Q: What does r2SCAN+rVV10 give for amorphous C64Si22N14 at 2.626 g/cm³ (remark: a learned potential made the glass)?
A: The Young's modulus is 271 GPa, the average coordination number Z is 3.39, the bond length averaged over all bonds is 1.651 Å, the E_form is 0.179 eV per atom and the pressure is -0.52 GPa.

Q: What does r²SCAN give for a-In0.52Sn0.29W0.19O1.93 (remark: a learned potential made the glass)?
A: The static k value is 15.7.

Task: estimate the r2SCAN+rVV10 result for amorphous silicon aluminum oxynitride (Al/(Si+Al) = 0.48, N/(N+O) = 0.48) (remark: a learned potential made the glass).
Answer: mass density 2.958 g cm⁻³, Young's modulus 178 GPa, cation coordination number (mean) 4.18, bond length averaged over all bonds 1.780 Å and E_form -2.10 eV per atom

Q: What does r²SCAN give for amorphous Hf72Al22Sc6 oxynitride with 6% N (remark: a learned potential made the glass)?
A: The static k value is 17.8.

Q: What does r2SCAN+rVV10 give for a-Si0.56La0.32B0.12O1.78 (remark: a learned potential made the glass)?
A: The mass density is 3.906 g cm⁻³, the Young's modulus is 69.5 GPa, the cation coordination number (mean) is 4.93, the bond length averaged over all bonds is 2.029 Å and the E_form is -3.20 eV per atom.

Q: What does r²SCAN give for amorphous Sn63Ga14Zn14Hf9 oxide (remark: a learned potential made the glass)?
A: The static k value is 14.4.

Task: estimate the r2SCAN with HSE06's shift result for a-Ge0.14As0.07Se0.23S0.56 (remark: a learned potential made the glass; this method failed a lab check: Tauc gap, between like materials).
Answer: calculated Tauc gap energy ET 2.14 eV

Task: estimate the r2SCAN with HSE06's shift result for amorphous Hf60Al16Zr16Si8 oxide (remark: a learned potential made the glass).
Answer: calculated Tauc gap energy ET 5.39 eV and index of refraction (n) for 633 nm light 2.024